Computed values

## HfZr2 (No. 63), (001) surface plane, 12.7 Å slab
GAM results
average DOS within approximately ±0.2 eV of the Fermi level: 1.356 states/eV per atom